First-principles data

[OFR2] RbMgBi [No. 129]: calculated smallest valence-to-conduction band gap at the same k-point = 0.755 eV
[DD-PBE0] CuSn2GaO4 [No. 12], neutral copper on the tin site, cell size N_atoms = 32: calculated maximum bandgap in the neighbourhood of the Fermi energy = 0.928 eV, calculated occupied-unoccupied gap = 0.780 eV, net magnetic moment of the simulation cell (spin only) = 1 Bohr magnetons, maximum spin magnetic moment on a single atom = 0.620 Bohr magnetons
[r2SCAN] AlNb2W5 [Pm]: mass density = 14.45 g/cc, average nearest-neighbor distance ⟨d_NN⟩ = 2.731 Å, a = 5.513 Å, cell parameter along the b axis = 4.508 Å, unit-cell edge length c = 5.516 Å, conventional unit cell angle β = 108.4 degrees
[MS-B86bl] GaAlBi2 [I-42d], (110) surface, 6.7 Å film (remark: doubtful: it includes the strain energy of another functional's geometry): surface energy = 0.39 J m⁻²
[r2SCAN] BaCo2F6 [P-31m], (11-20) surface, 10.6 Å film: EA = 3.51 eV
[LDA] VMo2CrN4 (11-20) surface [No. 156], d_slab = 6.9 Å: work function = 4.58 eV
[r2SCAN] BaGa2Al4 (100) surface [No. 65], d_slab = 9.0 Å: average nearest-neighbor distance ⟨d_NN⟩ = 2.719 Å, geometric slab thickness excluding atomic radii = 7.041 Å, shortest interatomic contact = 2.502 Å
[PBEsol] VP4 [C2/m], (001) surface, 19.5 Å film: work function = 5.20 eV
[r2SCAN-L] NbW3Ni4Ge4 [No. 6] (remark: doubtful: it includes the strain energy of another functional's geometry): enthalpy of mixing ΔH_mix from the Pnma end members NbNiGe and WNiGe = -8.948 meV atom⁻¹
[r2SCAN+SOC] LaScC (010) surface [No. 59], d_slab = 9.2 Å: density of electronic states g(E) within roughly 0.2 eV on either side of the Fermi level = 0.800 states/eV per atom
[PBEsol] Au3In4Bi3 [No. 156] (remark: without LO-TO splitting): top zone-centre optical mode = 145 cm^-1
[PBEsol] V4CrMn3 [P4/mmm]: cell volume per atom = 11.5 Å³/atom
[r2SCAN] PtPdSi [Pm], Ga substituting for Pt (site 1 of 3), 1 in 12: density of electronic states g(E) within roughly 0.4 eV on either side of the Fermi level = 0.163 states/eV per atom
[r2SCAN+D3(BJ)] V2Pt3Se5Te5 [No. 8], freestanding sheet, 1-layer slab: average nearest-neighbor distance ⟨d_NN⟩ = 2.523 Å, distance between the outermost atomic planes = 3.343 Å, a = 3.723 Å, cell parameter along the b axis = 31.22 Å
[WC] KYIn2I6 [R3], neutral In vacancy (site 2 of 2), 30-atom cell, from the pure elements (remark: doubtful: it includes the strain energy of another functional's geometry): defect formation energy = 1.35 eV
[HSE06] RbScO2 [No. 122]: ΔH_f = -2.79 eV/atom
[r2SCAN] Ca2Y4Au4ZnAgIn6 [No. 44]: average distance d_avg from Zn to the 9 nearest atoms = 2.932 Å
[HSE06] Ba2UMnS4O2 [No. 139] (remark: doubtful): m_e* = 2.51 m0
[r2SCAN] Ta3Ti2VC6 [No. 2], hafnium-on-tantalum substitution (site 2 of 2), 1 out of 6: substitutional energy = -0.47 eV
[PBEsol] Hf3Ti2C2N3 [No. 166]: density of electronic states g(E) within roughly 0.4 eV on either side of the Fermi level = 0.293 states/eV per atom
[SOGGA] Ba2ScBiO6 [R-3]: cell volume per atom = 14.5 Å³/atom
[PBEsol] ordered ZnGeSb1.5As0.5 [No. 5]: VRH shear modulus G = 29.47 GPa, Hill Young's modulus E_H = 75.12 GPa, frequency of the highest optical mode at Γ in the computed cell = 241.2 cm^-1, enthalpy of mixing ΔH_mix from the I-42d end members ZnGeAs2 and ZnGeSb2 = 10.75 meV atom⁻¹, isotropic Poisson ratio (VRH) = 0.274, aggregate compressional wave velocity V_P = 4.120 km/s
[rev-vdW-DF2] H4MnSOCl2 [No. 5]: net magnetization = 0.56 Bohr magnetons per atom
[r2SCAN] Ga2AsSb [P21], (100) surface, 3.8 Å film: surface energy = 0.29 J m⁻²
[r2SCAN+D4] Sr4As2Te [No. 227]: ΔH_f = -1.47 eV/atom
[LDA] magnesium cyanamide (10-10) surface [No. 166], d_slab = 6.6 Å: work function = 4.88 eV
[PBEsol] SrMg5P4 (11-20) surface [No. 164], d_slab = 6.3 Å: surface energy = 0.97 J m⁻²
[PBEsol] Cd3Hg3SeTe5 [No. 156], neutral interstitial selenium, 36-atom cell, chemical potentials of the pure elements: defect formation energy = 0.75 eV
[MVS] PdAg5Sn2 [P3m1], (11-20) surface, 7.7 Å film: calculated band-gap energy = 0.00 eV
[HSE06] VTa2NbC4 (11-20) surface [No. 166], d_slab = 4.6 Å: work function = 4.11 eV
[PET-OMat-S (machine-learned potential)] MnPt5Ni6 [No. 65]: lowest zone-centre optic mode frequency (negative when imaginary) = 82.72 cm^-1
[r2SCAN+rVV10] Sc3MnS6 [No. 146], hafnium-on-scandium substitution (site 1 of 3), 1 out of 9 (remark: doubtful: it includes the strain energy of another functional's geometry): substitutional energy = -0.14 eV